First-principles data

compound; symmetry; system; method; energy of substitution [eV]
CoAg; R3̄m; Mn_{Co} center, on 1 of 16 sublattice sites; MACE-MPA-0 (machine-learned potential); -0.59